Computed values

Within DFT (PBEsol), orthorhombic ordered Cu2MgSi0.5Ge0.5Se2S2 in Amm2, #38 is found to have a mean atomic volume of 20.3 Å³ per atom.